Computed values

| Compound | Symmetry | Functional | Result |
|---|---|---|---|
| TiPtAl5 | P4/mmm | PBEsol+DMFT | largest lasting moment of a d shell in the paramagnet 0.231 μB; largest instantaneous moment of a d shell 1.668 μB; mass enhancement of the quasiparticles 1.135 |
| Y6Co2Zn | Immm | PBEsol+DMFT | largest lasting moment of a d shell in the paramagnet 0.157 μB; largest instantaneous moment of a d shell 1.420 μB |
| Co3Ag2Cu3 | P3m1 | PBEsol+DMFT | largest lasting moment of a d shell in the paramagnet 1.252 μB; largest instantaneous moment of a d shell 1.755 μB |
| HfRhCoIn | I-4m2 | PBEsol+DMFT | largest lasting moment of a d shell in the paramagnet 0.725 μB; largest instantaneous moment of a d shell 1.534 μB |